LiPb₅Cd₂Te₈ (P1, triclinic), close pair / r²SCAN / theoretical widest gap near the Fermi level 0.420 eV / theoretical gap between filled and empty levels 0.000 eV
Y₂Pd₂In (P4/mbm, tetragonal), Ni substituting for Pd (NiPd), 1 in 12 / optPBE-vdW / density of states within about 0.4 eV of the Fermi level 0.610 states/eV per atom
Pd₂AuBi (Fm3̄m, cubic) / r²SCAN / volume 18.2 Å³/atom
Sr2PdGe2 (C2/m), (010) surface, 6.6 Å film / vdW-DF3-opt2 / density of states within about 0.2 eV of the Fermi level 0.619 states/eV per atom
Ni3Sn-type La₃Al (P6₃/mmc, hexagonal), (0001) surface plane, 10.7 Å film / WC / work function 2.55 eV
LaCr₆S₈ (R3̄, rhombohedral), neutral B at an interstitial site (Bᵢ), 30-atom cell / PBEsol+DMFT / largest lasting moment of a d shell in the paramagnet 0.322 μB / largest instantaneous moment of a d shell 1.998 μB
SrRh6SiAs3 (P-6m2), neutral Rh interstitial, 33-atom cell, from the pure elements / r²SCAN (remark: doubtful) / formation energy 4.30 eV
Rb₂SrSn₂Se₄ (C2/m, monoclinic), (010) surface plane, 8.4 Å film / PBEsol / surface energy 0.33 J/m2
CaCuO₂ (Cmmm, orthorhombic), neutral vacancy on the Cu sublattice (VCu) (4-fold site), 32-atom cell / HSE06 / density of states within about 0.4 eV of the Fermi level 0.183 states/eV per atom
Y3CuAl5, (10-10) film, about 12 Å thick (on the ordered crystal's own axes), with Tb for the outermost Y / PBEsol / theoretical band gap 0.00 eV
Bi₃TeSe₃ (P2₁/m, monoclinic), (010) surface plane, 10.1 Å film / HSE06 / work function 4.10 eV
MnBi2S4 (C2/m) / MS1 (remark: not the ground state) / largest spin moment on one atom 4.435 μB
MgZr₃C₂ (P6₃/mmc, hexagonal) / r2SCAN+D3(BJ) / density of states within about 0.4 eV of the Fermi level 0.516 states/eV per atom
Si7C2Ge5 (C2), Sn substituting for Si (site 4 of 4), 1 in 21 / r2SCAN+SOC (remark: doubtful: it includes the strain energy of another functional's geometry) / substitution energy 0.58 eV
V₃WMn₄ (Pmmm, orthorhombic), neutral vacancy on the vanadium sublattice (v_V) (14-fold site), 32-atom cell, from the pure elements / MACE-MPA-0 (machine-learned potential) / formation energy 3.21 eV
Nb₃AlC₂N₂ (P3m1, trigonal), neutral Al-on-Nb antisite (AlNb) (next to 1 C and 3 N), 32-atom cell, from the pure elements / r²SCAN / formation energy -1.07 eV
Ga₆P₂As₃Sb (Pmm2, orthorhombic), neutral vacancy on the P sublattice (VP), 24-atom cell, from the pure elements / r2SCAN+D3(BJ) / formation energy 3.54 eV
MgLaPd₂Ge₂, (101̄0) slab, about 8 Å thick (on the ordered crystal's own axes) / TM / work function 4.52 eV
chalcopyrite CdSiSb₂, (110) surface plane, 6.7 Å film / r²SCAN / electron affinity 4.71 eV
Ta8B3P (P422) / SCAN+rVV10 (remark: doubtful: it includes the strain energy of another functional's geometry) / formation energy -0.58 eV/atom
SrIr₂B₂ (Fddd, orthorhombic), Al substituting for B (AlB), 1 in 12 / r²SCAN / lattice constant a 6.092 Å / lattice constant b 9.497 Å / lattice constant c 10.88 Å / mean distance from the doped site to its 4 nearest neighbours 2.352 Å / change in volume per atom 2.966 %
Sr₅SSe₄ (I4/mmm, tetragonal), (100) surface plane, 4.4 Å film / HISS / theoretical band gap 3.50 eV
δ-AuSn (P63/mmc), Fe substituting for Au, 1 in 16 / HSEsol / density of states within about 0.4 eV of the Fermi level 0.284 states/eV per atom / spin polarisation near the Fermi level -4.66 % / net spin moment of the cell 2.971 μB / largest spin moment on one atom 3.129 μB
Co₂In₃AgCu₄ (Amm2, orthorhombic) / TM / density of states within about 0.4 eV of the Fermi level 0.466 states/eV per atom / spin polarisation near the Fermi level -34.06 % / largest spin moment on one atom 1.650 μB
EuHgPb (P6₃mc, hexagonal) / HSE06 / theoretical band gap 0.00 eV
TiMn₂Pt₃ (Cmmm, orthorhombic), (010) surface plane, 17.7 Å film / PBEsol (remark: not the ground state) / surface energy 2.27 J/m2
SbAt₃ (R3̄, rhombohedral) / r2SCAN+D3(BJ) / lattice constant a 7.619 Å / lattice constant c 21.14 Å
Co2AlSi2 (P-3m1), Mo substituting for Co, 1 in 12 / PBEsol / substitution energy 2.75 eV
ZrCoCu2 (I4/mmm), (100) surface, 3.6 Å film / LDA (remark: doubtful: it includes the strain energy of another functional's geometry) / surface energy 2.49 J/m2
Pt₅Ni₄ (C2/m, monoclinic) / PBEsol / longitudinal speed of sound in a polycrystal 4.687 km/s / transverse speed of sound in a polycrystal 2.302 km/s / elastic Debye temperature 326.1 K
Mo2Zn9Al3 (P-3m1), neutral Al-on-Zn antisite (next to 2 Al, 2 Mo and 6 Zn), 42-atom cell / r2SCAN+D3(BJ) / density of states within about 0.4 eV of the Fermi level 0.278 states/eV per atom
Hf₂CuAs₄ (P4̄m2, tetragonal) / SOGGA / density of states within about 0.4 eV of the Fermi level 0.238 states/eV per atom